## intermetallic TiAg₅ (P4/mmm, No. 123)
MACE-MPA-0 (machine-learned potential) results
heat of formation: 0.02 eV atom⁻¹

## Ca₆SnSiO₂ (P4/mmm, No. 123)
TPSS results
remark: doubtful: it includes the strain energy of another functional's geometry
heat of formation: -1.61 eV atom⁻¹

## Heusler CeAu₂In
HSE06 results
remark: doubtful: it includes the strain energy of another functional's geometry
heat of formation: -0.90 eV atom⁻¹

## intermetallic Ta₂RuCo₃ (R3̄m, No. 166)
WC results
remark: doubtful: it includes the strain energy of another functional's geometry
heat of formation: -0.21 eV atom⁻¹